DFT results

According to DD-PBE0, a single F-for-O substitution in an amorphous oxide with cation composition In:Ga:Zn = 1:3:2 (at an O site originally bonded to Ga at 1.84 Å, Ga at 1.85 Å, Zn at 1.99 Å, Fermi level at the conduction band minimum, against ½F2 and ½O2) (remark: a learned potential made the glass; not checked against measurements; one site in one model; the ion has left its site, so it's more like an interstitial near a neutral vacancy) has an energy required to form the defect in charge state -1 of -0.01 eV. At the r²SCAN level, an O atom (bonded to 1 In and 2 Ga; 2.21 Å from the defect) at interstitial H (charge -1; as a hydroxyl; nearest metals In at 2.6 Å, In at 2.6 Å, Ga at 2.7 Å, Zn at 2.8 Å and In at 3.1 Å) in amorphous In-Ga-Zn oxide (In:Ga:Zn = 3:1:2) (remark: such values missed their lab check; a learned potential made the glass; it may ionize in a larger cell; metals trap two of the electrons, and in HSE06 such forms are almost never as stable as charge +1) shows a ¹⁷O QCC (C_Q) of 5.82 MHz and an EFG asymmetry parameter η of 0.52. According to ωB97X-D3(BJ), gaseous B(SH) (name: (sulfanyl)boron) has a Hirshfeld charge on B of -0.05 e and a net Hirshfeld charge on the hydrosulfide ligand of 0.05 e. According to ωB97M-V//r²SCAN+rVV10, the ligand transfer F* + Al(CH3)3 → CH3* + AlF(CH3)2, which hands CH3 to a top Si atom (originally bonded to 3 N and 1 F) on β-Si3N4(0001) surface terminated with 6.0 F and 6.0 NH per nm² (1.50 nm² cell) (remark: r2SCAN+rVV10 missed its lab check on barriers; a higher saddle may lie on the way) has an Ea from the adsorbed state of 1.49 eV, an ETS − E_separated reactants of 0.75 eV, an ETS − E_products(ads) of 1.73 eV and a max_(i<j) (Ej − Ei) along the reaction path, including desorption of 1.49 eV.